DFT results

LDA gives La$_{3}$In$_{2}$Ga (P-3m1, no. 164) (+1.5% uniaxial strain along [11-20], other dimensions held) a density of states within about 0.2 eV of the Fermi level of 0.681 states/eV per atom.
PBEsol+SOC gives CsZn4BiAs2 (P4/mmm, No. 123) (+1% uniaxial strain along [001]) a density of states within about 0.2 eV of the Fermi level of 0.126 states/eV per atom.
LDA gives moncheite (platinum ditelluride) (+1% uniaxial strain along [11-20], other dimensions held) a density of states within about 0.2 eV of the Fermi level of 0.425 states/eV per atom, a mean Fermi velocity of 5.972 10⁵ m/s, an energy relative to the unstrained cell of 1.181 meV/atom and a uniaxial stress, positive in tension of 1.560 GPa.
HSE06 gives HfTaIn$_{4}$ (P4/mmm, no. 123) a density of states within about 0.2 eV of the Fermi level of 0.375 states/eV per atom.
LAK gives B19 VPt (+1.5% uniaxial strain along [001]) a density of states within about 0.2 eV of the Fermi level of 1.012 states/eV per atom, a mean Fermi velocity of 3.152 10⁵ m/s, an energy relative to the unstrained cell of 3.041 meV/atom and a uniaxial stress, positive in tension of 4.901 GPa.
vdW-DF-C09 predicts that Al$_{4}$La (I4/mmm, no. 139) has a density of states within about 0.2 eV of the Fermi level of 0.540 states/eV per atom.
r²SCAN gives Sr$_{2}$PtAu$_{3}$ (R-3m, no. 166) a density of states within about 0.2 eV of the Fermi level of 0.477 states/eV per atom.
rev-vdW-DF2 gives CuTlTe$_{2}$ (I-42d, no. 122) (-1% biaxial strain in the (001) plane) a density of states within about 0.2 eV of the Fermi level of 0.126 states/eV per atom.
HSE06 gives InZnAs2 (P2/m) a density of states within about 0.2 eV of the Fermi level of 0.318 states/eV per atom and a mean Fermi velocity of 8.817 10⁵ m/s.
HSE06 gives Y2Ir2Cu (Immm) (on the lattice of Y2Ir2Ag) a density of states within about 0.2 eV of the Fermi level of 0.402 states/eV per atom.
r2SCAN+rVV10 predicts that LaNiAs (I41md) (on the lattice of LaPtAs) has a density of states within about 0.2 eV of the Fermi level of 0.496 states/eV per atom.
r2SCAN+rVV10+SOC gives CaAgAl4Ge2 (R-3m) a density of states within about 0.2 eV of the Fermi level of 0.161 states/eV per atom.
MS2 predicts that ZrMoSe$_{3}$Te (P3m1, no. 156) has a density of states within about 0.2 eV of the Fermi level of 0.318 states/eV per atom.
HSE06 predicts that NbMoPd (P4/nmm, no. 129) has a density of states within about 0.2 eV of the Fermi level of 0.486 states/eV per atom.
MS1 predicts that Pd2Au (C2/c) has a density of states within about 0.2 eV of the Fermi level of 1.649 states/eV per atom.
HSE06 predicts that V$_{2}$Nb$_{4}$C$_{3}$ (P-3m1, no. 164) (remark: doubtful) has a density of states within about 0.2 eV of the Fermi level of 0.268 states/eV per atom.
OFR2 gives TiGaB (P-6m2, no. 187) (+1% biaxial strain in the (0001) plane) a density of states within about 0.2 eV of the Fermi level of 0.167 states/eV per atom, a mean Fermi velocity of 3.158 10⁵ m/s, an energy relative to the unstrained cell of 2.937 meV/atom and a mean in-plane stress, positive in tension of 4.244 GPa.
BEEF-vdW gives TaNb$_{2}$HfC$_{4}$ (P3m1, no. 156) a density of states within about 0.2 eV of the Fermi level of 0.496 states/eV per atom.
GGA-PBEsol predicts that Hf$_{2}$Pb (Cmcm, no. 63) (on the lattice of Ti2Pb) has a density of states within about 0.2 eV of the Fermi level of 0.637 states/eV per atom.
GGA-PBEsol predicts that BaAl$_{2}$PtSi (I4mm, no. 107) (on the lattice of BaMg2PtSi) has a density of states within about 0.2 eV of the Fermi level of 0.470 states/eV per atom, a Drude plasma energy (mean over directions) of 4.339 eV, a Drude plasma energy (in the basal plane) of 4.640 eV, a Drude plasma energy (along c) of 3.663 eV, a resistivity times mean free path, ρλ (mean over directions) of 15.81 10⁻¹⁶ Ω m² and a resistivity times mean free path, ρλ (in the basal plane) of 13.68 10⁻¹⁶ Ω m².
LDA gives CuAl$_{2}$Se$_{4}$ (I-42m, no. 121) a density of states within about 0.2 eV of the Fermi level of 0.568 states/eV per atom.
r2SCAN-L predicts that Ti$_{3}$TaIn$_{2}$ (P4/mmm, no. 123) has a density of states within about 0.2 eV of the Fermi level of 0.695 states/eV per atom.
optB88-vdW predicts that TiZrTaSe$_{6}$ (P3m1, no. 156) (+0.75% biaxial strain in the (0001) plane) has a density of states within about 0.2 eV of the Fermi level of 0.409 states/eV per atom.
HISS gives Re$_{3}$Ga (Fm-3m, no. 225) a density of states within about 0.2 eV of the Fermi level of 0.631 states/eV per atom, a shear modulus (Hill average) of 110.7 GPa, a Young's modulus (Hill average) of 300.6 GPa, an elastic constant C11 of 445.1 GPa, an elastic constant C12 of 303.5 GPa and an elastic constant C44 of 149.5 GPa.
LDA gives Hf$_{5}$Mg (P4/mmm, no. 123) a density of states within about 0.2 eV of the Fermi level of 1.061 states/eV per atom.
HSE06 gives LaCuAs$_{2}$ (R-3m, no. 166) a density of states within about 0.2 eV of the Fermi level of 0.386 states/eV per atom.
r²SCAN gives CsCl-type iron monosilicide (+1% biaxial strain in the (111) plane) a density of states within about 0.2 eV of the Fermi level of 0.274 states/eV per atom, a mean Fermi velocity of 1.510 10⁵ m/s, an energy relative to the unstrained cell of 2.472 meV/atom and a mean in-plane stress, positive in tension of 3.858 GPa.
r²SCAN gives Au$_{5}$Al (Cmmm, no. 65) a density of states within about 0.2 eV of the Fermi level of 0.288 states/eV per atom.
LDA gives ordered GaSb$_{0.75}$P$_{0.25}$ (P-43m, no. 215) (-4.5% uniaxial strain along [111]) a density of states within about 0.2 eV of the Fermi level of 0.034 states/eV per atom, an energy relative to the unstrained cell of 17.90 meV/atom and a uniaxial stress, positive in tension of -4.805 GPa.
HISS gives YAgAs (P63/mmc) (on the lattice of YPdAs) a density of states within about 0.2 eV of the Fermi level of 0.496 states/eV per atom.
LDA gives BaCu4As2 (Cmmm) (-1.2% biaxial strain in the (100) plane) a density of states within about 0.2 eV of the Fermi level of 0.382 states/eV per atom.
r²SCAN gives Sc$_{2}$Mn$_{3}$Ir (R-3m, no. 166) (remark: doubtful: it relaxed to a cell whose proportions differ from the given one's by over 8%) a density of states within about 0.2 eV of the Fermi level of 1.231 states/eV per atom, a spin polarisation near the Fermi level of -43.74 %, a shear modulus (Hill average) of 53.59 GPa, a Young's modulus (Hill average) of 132.2 GPa, an elastic constant C11 of 149.7 GPa and an elastic constant C12 of 54.26 GPa.